Simulation summary

Formula; System; Functional; Minimum adsorbate–surface O–Rh distance [angstrom]; d_O–H of the adsorbed species [angstrom]
OH on Rh(111) with 9.9 preadsorbed F atoms per nm²; lateral cell area: 1.01 nm²; rev-vdW-DF2; 2.04; 1.01